Compound	Case	Method	Remark	log10 of the Mo(110)/SiO2 uptake rate ratio at 150 °C	log10 of the Mo(110)/SiO2 uptake rate ratio at 250 °C	log10 of the Mo(110)/SiO2 uptake rate ratio at 350 °C
bare Mo(110) surface relative to amorphous SiO2 with 4.1 OH nm⁻²	initial uptake of bis(tert-butylimido)bis(dimethylamido)molybdenum after the inhibitor pyridine (100 Pa; a full layer wherever it stays), under 10 Pa of precursor	transition-state theory on rev-vdW-DF2//r²SCAN+rVV10 (no better than guessing on published processes)	this method missed its lab check on sticking probabilities; first steps on ideal surfaces, not a film's selectivity; one patch of a glass that a learned potential made; the slab has a lower form; this approach missed its lab check on selectivity; uptake on Mo(110) may be too low; uptake on SiO2 may be too high	-57.1	-48.3	-42.4